Calculated properties

Task: estimate the r2SCAN + SOC result for K2ThF6 [Immm].
Answer: valence-band spin splitting Δv 0.00 meV, VB spin-splitting coefficient α 0.00 eV Å, energy separation of the spin-split conduction bands 0.00 meV and k-linear conduction-band spin-splitting coefficient 0.00 eV Å

Q: What does DFT-r2SCAN give for ordered PdGe0.5Si0.5 [Pmn21]?
A: The ⟨ε2^inter⟩ (800–2500 nm) is 25.

Q: What does DFT-r2SCAN give for CaMgCu2 [Pnma]?
A: The size of the Mg NMR quadrupolar coupling CQ is 3.94 MHz and the highest zero-field quadrupole resonance frequency of the Mg nuclei is 1.14 MHz.

Q: What does DFT-HSE06 give for orthorhombic holmium nickelate (remark: 4f levels left out)?
A: The computed Eg (one spin channel) is 3.83 eV.

Q: What does DFT-r2SCAN give for MgPdCuAu [Pmmm] (remark: metallic, and in good metals electrons carry most of the heat)?
A: The carrier thermal conductivity at 300 K according to the Wiedemann–Franz law is 170 W/mK, the bulk-to-shear modulus ratio is 2.37, the speed of sound (longitudinal) is 4.38 km s⁻¹, the transverse acoustic velocity is 2.28 km s⁻¹, the Debye-averaged speed of sound is 2.55 km s⁻¹, the Debye temp. is 308 K and the κ_min is 0.82 W/mK.

Q: What does DFT-r2SCAN give for LiBa2B5O10 [P21/m]?
A: The valence-band separation Ev1 − Ev2 is 0.00 eV.

Q: What does DFT-r2SCAN give for RbLaGe(CN2)4 [I-4]?
A: The average electron effective mass is 1.30 mₑ.

Q: What does DFT-r2SCAN give for SrNdAgS3 [C2/m]?
A: The minimum silver–sulfur bond distance d_min is 2.55 Å, the minimum neodymium–sulfur bond distance d_min is 2.83 Å and the minimum strontium–sulfur bond distance d_min is 3.03 Å.

Task: estimate the r2SCAN+U result for RbCoF4 [P-1].
Answer: ⟨V_Bader⟩(Rb) 26.0 Å3, ⟨V_Bader⟩(Co) 7.3 Å3 and ⟨V_Bader⟩(F) 15.1 Å3

Q: What does r2SCAN+rVV10 give for C8H24Cu5N34 [P-1]?
A: The electron m* (∥ a) is 40 mₑ.

Q: What does DFT-r2SCAN give for NaPtF5 [C2/c]?
A: The energy above the convex hull is 39 meV/atom, the atomization energy per atom is 3.55 eV/atom, the theoretical density is 5.16 g/cm³ and the ΔEf with SOC is -1.981 eV/atom.

Task: estimate the DFT-r2SCAN result for FeRh2Pt [I-4m2].
Answer: bare conduction-electron plasma energy Ep 4.61 eV, minimum principal-axis bare plasma energy ħω_p,min 4.33 eV, localized surface plasmon resonance quality factor −ε1/ε2 at 633 nm 0.40, solar-weighted absorptance of an optically thick sample 29 %, VLT (10 nm film) 10 % and width of the photon-energy range with hyperbolic dispersion 0.00 eV